Simulation summary

BMe3 adsorbed on Si(100)-(2×1), with one OH and one H on each dimer, and every OH on the same side of the row (undissociated, 0.85 molecules/nm²) was studied in r2SCAN+rVV10, where its shortest bond from adsorbate B to surface O equals 1.76 Å and its largest change in B-C bond length on adsorption equals 0.041 Å.